DFT results

PBE gives FeB-type titanium monosilicide (Pnma, orthorhombic) (+1% uniaxial strain along [001]) a DOS near EF (about ±0.2 eV) of 0.319 states/eV per atom.